DFT results

NbN [P-6m2], interstitial F, most stable site, F next to 3 Nb and 6 N; DFT (r2SCAN) (remark: rough, from a coarse k-mesh); V_rel: 10.3 Å³
MoO₂Cl₂ adsorbed on bare Si(111), with adatoms and rest atoms (2×2), molecularly adsorbed at 0.65 per nm²; r2SCAN+rVV10 (remark: not fully relaxed; at best metastable, as a reacted form is lower in r2SCAN+rVV10); shortest Mo-Si bond length between adsorbate and surface: 2.85 Å; shortest O-Si bond length between adsorbate and surface: 1.65 Å; maximum adsorption-induced Mo–O bond length change: 0.253 Å; maximum adsorption-induced Mo–Cl bond length change: 0.053 Å
hydroxylated α-Al₂O₃(0001), with 15.3 bridging OH per nm², reaction O-H* + SiF4 → O-SiF3* + HF (first ligand exchange), A_cell = 1.37 nm²; HSE06-D3(BJ)//r2SCAN+rVV10 (remark: r2SCAN+rVV10 missed its lab check on barriers; a lower path may exist); E_a (from the adsorbed state): 0.38 eV; ΔE_TS (vs. separated reactants): -0.41 eV; E_a,rev, largest minimum-to-saddle rise: 0.46 eV; overall energy barrier including desorption (largest rise from any state to a subsequent one): 0.71 eV
adsorbate-free W(110), C atom (in CO; bonded to O, and to 2 W of the surface) of the adsorbed product of the step Co(C5H5)(CO)* → Co(C5H5)* + CO* (earlier: CoCp(CO)2 dissociates at its bond to CO), adsorbed at an areal density of 0.88/nm²; r2SCAN ΔSCF on r2SCAN+rVV10 geometries (remark: not checked against measurements; the product may have lower forms); C 1s CLS (ref. C bonded to O and Co in gaseous Co(C5H5)(CO)2, work function of the adsorbate-free surface added): -2.92 eV; initial-state part of the C 1s shift (relative to C bonded to O and Co in gaseous CoCp(CO)2, after adding the adsorbate-free surface's work function): 0.45 eV; final-state (screening) part of the C 1s shift (relative to C bonded to O and Co in gaseous CoCp(CO)2, after adding the adsorbate-free surface's work function): -3.37 eV